crystal & symmetry & functional & atomic volume [Å3/atom] \\
\hline
Ti₂TaNbC₄ & Pmm2 & DFT (r2SCAN) & 10.7 \\